{"compound": "SiO₂ (amorphous, dried, strained and exposed Si, free OH: 1.4/nm²)", "system": "surface Si atom (bonded to 4 O, and to N of the adsorbate; 1.5 Å below the adsorbate-free surface's top heavy atom) beside intact adsorbed benzotriazole, adsorption density 0.69 nm⁻²", "method": "r2SCAN on r2SCAN+rVV10 geometries", "remark": "one small patch, and a learned potential made the glass; the surface is metastable, as it has a lower form", "ground-state Bader charge of Si [e]": 3.21, "q_Bader(Si) with the core hole (hole charge included) [e]": 3.31}
{"compound": "bare (100)-oriented silicon surface with asymmetric dimers in a primitive (2×2) pattern", "system": "surface Si atom (bonded to 3 Si, and to Cl of the adsorbate; 0.4 Å below the adsorbate-free surface's top heavy atom; one of 2 alike) beside reacted TaCl5 (split into Cl4Ta (on Si) and Cl (on Si)), adsorption density 0.85 nm⁻²", "method": "r2SCAN on r2SCAN+rVV10 geometries", "remark": "other products may be lower", "ground-state Bader charge of Si [e]": 0.55, "q_Bader(Si) with the core hole (hole charge included) [e]": -0.48, "spread of the Si 2p3/2 initial-state shifts across like atoms (highest minus lowest) [eV]": 0.12}
{"compound": "β-Si3N4(0001) with 6.0 NH2 and 6.0 NH per nm²", "system": "Si atom (in Cl5Si2; bonded to 3 Cl and Si) of the adsorbed product of the step N-H* + Si2Cl6 → N-Si(SiCl3)Cl2* + HCl (SiCl3 = trichlorosilyl), coverage 0.67 per nm²", "method": "r2SCAN on r2SCAN+rVV10 geometries", "remark": "the product may have lower forms", "ground-state Bader charge of Si [e]": 2.00, "q_Bader(Si) with the core hole (hole charge included) [e]": 1.35, "core-hole-induced increase in the adsorbate's Bader electron count (overestimates CT)": 0.14}